Simulation summary

NaNi2SbO4 (P4/nmm) was studied in r2SCAN, where its largest local spin magnetic moment μ_spin equals 1.340 Bohr magnetons.
Within PBE+U, BaSr2V2O6 (C2/m) is found to have a total magnetic moment per atom of 0.36 μB/atom.
monoclinic W₃MoSe₃Te₅ (Pm) (-0.8% uniaxial strain along [010]) was studied in r2SCAN+D3(BJ), where its largest Se–ligand distance in the first coordination shell equals 2.704 Å.
Within r2SCAN, thortveitite-type Mn₂P₂O₇ is found to have a total magnetic moment per atom of 0.00 μB/atom.
Within vdW-DF-cx, rhombohedral ScInN₂ (R3̄m) (remark: doubtful: it includes the strain energy of another functional's geometry) is found to have a formation energy from the elements of -1.23 eV per atom.
spinel MgIn₂Se₄ was studied in PBE, where its average volume per atom equals 26.7 A^3/atom.
tetragonal TiWAl₆ (P4/mmm) was studied in PW91, where its formation energy from the elements equals -0.28 eV per atom.
Within PBE, trigonal Al₆NP₃Sb₂ (P3m1) (at 4.5 GPa) is found to have an average volume per atom of 20.6 A^3/atom.
trigonal GeSiO₄ (P321) was studied in r2SCAN, where its unit-cell edge length a equals 5.104 Å, its c equals 8.888 Å, its ρ_calc equals 2.728 g cm⁻³ and its average nearest-neighbor distance ⟨d_NN⟩ equals 1.659 Å.
Co2PdNiGe4 (Pm) was studied in PBEsol, where its min. Ni–1NN distance equals 2.361 Å and its largest Ni–ligand distance in the first coordination shell equals 2.874 Å.
orthorhombic LaAlRu (Imma) (+2.25% biaxial strain in the (001) plane, other dimensions held) was studied in PET-MAD-S 1.6 (machine-learned potential), where its elastic strain energy equals 12.34 meV atom⁻¹ and its average in-plane normal stress (+ tensile, − compressive) equals 4.158 GPa.
Within PBE, hexagonal Li₂Co₁₂As₃P₄ (P6̄) is found to have a calculated lowest unoccupied minus highest occupied band energy on the Brillouin-zone sampling grid (can exceed the band gap, 0 if smaller than 0.1 eV) of 0.00 eV.
Within PBE+D3(BJ), trigonal Pt₃Se₄Te₂ (P3̄m1) (P-3m1 order with 33% unlike pairs) (remark: doubtful) is found to have a density of states within about 0.2 eV of the Fermi energy of 0.354 states/eV per atom.
Within optB88-vdW, scheelite-type AgTcO₄ (I4₁/a) (+1% uniaxial strain along [001]) is found to have an electron band mass of 1.06 m_0.
wurtzite BN (+3% biaxial strain in the (0001) plane, other dimensions held) was studied in r2SCAN, where its elastic strain energy equals 34.06 meV atom⁻¹ and its average in-plane normal stress (+ tensile, − compressive) equals 28.79 GPa.
Within SevenNet-l3i5 (machine-learned potential), Rb3As5O9 (P31m) is found to have an arithmetic mean of the Voigt and Reuss shear moduli of 5.89 GPa, a VRH Young's modulus of 15.46 GPa, an elastic stiffness c11 of 22.80 GPa, an elastic stiffness c12 of 11.84 GPa, an elastic stiffness c13 of 6.17 GPa and an elastic stiffness c33 of 29.63 GPa.